Calculated properties

Mg5ZnO6 in R32, +1% biaxial strain in the (0001) plane
functional: WC
ΔE vs. the undeformed cell: 1.742 meV/atom
mean in-plane stress (negative in compression): 2.375 GPa